Computed values

Q: What does PBEsol with a finer k-mesh on r2SCAN+rVV10 geometries give for a shorted capacitor of wurtzite AlN (0001) on Pt(111) and under Ti-ended TiN(111) (8 cation planes thick, fcc Pt and rock-salt TiN strained to fit the film, abrupt single-domain model) (remark: not checked against measurements; an electrode reconstructed)?
A: The up-polarity energy with respect to down polarity is 3.21 J m-2.